Formula, Symmetry, Case, expt., Theory, Remark, Result
InPSeZn, "R3m, rhombohedral", -, -, DFT (r2SCAN), -, Debye temperature from elastic constants 287.9 K
Ga2Al4P3As3, Pm, -1.5% biaxial strain in the (001) plane, -, DFT (r2SCAN), -, CBM effective mass 0.33 m0
CuIn₂S₄V, "Amm2, orthorhombic", -, -, DFT (PBEsol), -, enthalpy of formation -0.41 eV atom⁻¹
Ta2PdNiSi4, Pm, -, -, DFT (PBEsol), -, calculated band gap E_g 0.00 eV
wurtzite zinc(II) sulfide, -, +3% biaxial strain in the (11-20) plane, "unstrained ZnS (2H, P63mc): band gap 3.91 eV (2 K, gap at Gamma)", hybrid DFT (HSE06), -, calculated smallest valence-to-conduction band gap at the same k-point 2.975 eV
BiSBr, Pnma, on the lattice of BiSI, -, r2SCAN+D3(BJ), -, average nearest-neighbor distance 2.731 Å; average Br-site bond length (2 nearest neighbors) 3.024 Å
GaInP₂, "R3m, rhombohedral", R3m order with 12% unlike pairs, -, DFT (r2SCAN), -, volume per atom 23.0 Å3/atom
MoTe₆V₂, "P-1, triclinic", -, -, r2SCAN+rVV10, doubtful, enthalpy of formation -0.35 eV atom⁻¹
GaPt₆W, "P4/mmm, tetragonal", -, -, DFT (LDA), -, calculated band gap E_g 0.00 eV
BaPtSr, "P4/nmm, tetragonal", -, -, PET-MAD-S 1.6 (machine-learned potential), -, bulk elastic modulus 32 GPa
Ca₆IrO, "P-31m, trigonal", -, -, SevenNet-l3i5 (machine-learned potential), -, G_H 9.81 GPa; modulus of elasticity (Hill average) 26.67 GPa; elastic stiffness coefficient c11 49.39 GPa; elastic stiffness coefficient c12 23.26 GPa; elastic stiffness coefficient c13 15.85 GPa; elastic stiffness coefficient c33 80.40 GPa
GaSbO₄ (gallium antimonate), "C2/m, monoclinic", -, -, DFT (PBEsol), -, enthalpy of formation -1.60 eV atom⁻¹
PtSSe, "R3m, rhombohedral", R3m order with 12% unlike pairs, -, rev-vdW-DF2, -, volume per atom 20.5 Å3/atom
Ba3IrO6, Fm-3m, -, -, r2SCAN-L, -, maximum local spin moment 1.545 Bohr magnetons
VTaS4, P2/c, -, -, DFT (PBEsol), -, minimum optical phonon frequency ω_min at the Γ point (imaginary modes negative) 57.04 1/cm
C₄GeN₄O₄, "P2₁/c, monoclinic", -, -, PET-MAD-S 1.6+D3(BJ) (machine-learned potential), -, volume per atom 14.0 Å3/atom
Br₅CuLi₄, "R3m, rhombohedral", +2% uniaxial strain along [11-20], -, DFT (PBEsol), -, volume per atom 23.9 Å3/atom
InBi2Se4, R-3m, -, -, rVV10, -, volume per atom 28.9 Å3/atom
AlGaIn₄P₆, "Cm, monoclinic", -, -, DFT (r2SCAN), -, calculated density 4.310 g/cm^3; average nearest-neighbor distance 2.468 Å; lattice parameter a 17.79 Å; cell parameter along the b axis 4.063 Å; length of lattice vector c 8.125 Å; conventional-cell β 103.2 °
Gd2Cu2AlGa5, Amm2, -, -, PET-OMat-S (machine-learned potential), -, G_H 40.36 GPa; modulus of elasticity (Hill average) 103.0 GPa; Poisson's ratio (Voigt–Reuss–Hill average) 0.276; longitudinal sound velocity v_l (polycrystalline) 4.213 km/s; polycrystalline transverse sound velocity 2.342 km/s; Debye temperature from elastic constants 293.9 K
AgCl₆Fr₂, "Fm-3m, cubic", at 6 GPa, -, MGGAC, -, density of states N(E) averaged over approximately E_F ± 0.2 eV 0.335 states/eV per atom
CrWCo10, Cm, -, -, DFT (PBEsol), doubtful, volume per atom 10.7 Å3/atom
Pt5Au3, R-3m, on the lattice of Pt5Pd3, -, BEEF-vdW, -, calculated band gap E_g 0.00 eV
HfLi₄Na₄O₈Zr, "P-1, triclinic", -, -, DFT (r2SCAN), -, CBM effective mass 0.63 m0